Simulation summary

| Formula | Case | Method | Remark | Kinetic energy of the H2O along the normal (at 13.3 fs) [eV] | Kinetic energy of the H2O along the normal (at 28.3 fs) [eV] | Kinetic energy of the H2O along the normal (at 47.8 fs) [eV] | Kinetic energy of the H2O along the normal (at 71.8 fs) [eV] |
|---|---|---|---|---|---|---|---|
| rearranged form of amorphous HfO2 with F, then modified (added HF: 1.7 per nm²) | recoil ejection of H2O from the surface, 1.19 nm² cell, 0 K, one simulation of a 1.717 eV kick along the outward normal to the whole H2O unit, which is anchored by 1 O-Hf bond and whose O sits 0.58 Å below the top atom | r2SCAN molecular dynamics | may be off, as the trajectory didn't conserve energy well; a learned potential made the glass | 1.25 | 0.77 | 0.47 | 0.33 |